Task: estimate the transition-state theory on ωB97M-V//r2SCAN+rVV10 result for the ligand transfer F* + AlH(CH3)2 → H* + AlF(CH3)2, which hands H to a top Si atom (originally bonded to 3 O and 1 F) on am-SiO2 with 4.1 F per nm² of surface (1.45 nm² cell) (remark: r2SCAN+rVV10 missed its lab check on barriers; a higher saddle may lie on the way; one patch of a glass that a learned potential made; the surface is metastable, as it has a lower form).
Answer: log10 of the reaction rate per free site (s⁻¹) from the gas at 1 Torr and 150 °C 1.7, log10 of the reaction rate per free site (s⁻¹) from the gas at 1 Torr and 250 °C 1.4, log10 of the reaction rate per free site (s⁻¹) from the gas at 1 Torr and 350 °C 1.3, log10 of the rate constant (s⁻¹) from the adsorbed state at 150 °C 5.4, log10 of the rate constant (s⁻¹) from the adsorbed state at 250 °C 6.6 and log10 of the rate constant (s⁻¹) from the adsorbed state at 350 °C 7.3

Task: estimate the transition-state theory on rev-vdW-DF2//r2SCAN+rVV10 result for the reaction Ge-H* + TiCl4 → Ge-Cl* + TiHCl3 (ligand's swap with surface hydrogen) on Ge(100)-(2×1)-H with singly H-terminated dimer atoms (1.28 nm² cell) (remark: not checked against measurements; the products lie above the transition state).
Answer: log10 of the reaction rate per free site in s⁻¹ from the gas at 1 Torr and 100 °C -8.3, log10 of the reaction rate per free site in s⁻¹ from the gas at 1 Torr and 200 °C -6.3, log10 of the reaction rate per free site in s⁻¹ from the gas at 1 Torr and 300 °C -5.0, log10 of the reaction rate per free site in s⁻¹ from the gas at 1 Torr and 400 °C -4.0, log10 of the rate constant in s⁻¹ from the adsorbed state at 100 °C -1.2 and log10 of the rate constant in s⁻¹ from the adsorbed state at 200 °C 1.6

Q: What does transition-state theory on rev-vdW-DF2//r2SCAN+rVV10 give for the etch step Cl2(g) → Cl (on a further Si) + Cl (on a further Si), with the surface's Si-Si and Si-Si parted, and Si-H formed (the first reaction of Cl2 near the Ge-Si back bond of (*Si)GeCl3) on H-terminated Si(111) with one H per top-layer Si atom (1.15 nm² cell) (remark: r2SCAN+rVV10 missed its lab check on barriers; another bond may react more easily)?
A: The log10 of the reaction rate per free site (s⁻¹) from the gas at 1 Torr and 25 °C is -3.1, the log10 of the reaction rate per free site (s⁻¹) from the gas at 1 Torr and 250 °C is -0.8, the log10 of the reaction rate per free site (s⁻¹) from the gas at 1 Torr and 600 °C is 0.6, the log10 of the rate constant (s⁻¹) from the adsorbed state at 25 °C is 2.8, the log10 of the rate constant (s⁻¹) from the adsorbed state at 250 °C is 6.7 and the log10 of the rate constant (s⁻¹) from the adsorbed state at 600 °C is 8.7.